DFT results

Task: estimate the r2SCAN+rVV10 result for the (11-20) surface of Ge3Si2C [P3m1] (3.7 Å film) (remark: doubtful: it includes the strain energy of another functional's geometry).
Answer: γ_surf 0.65 J/m^2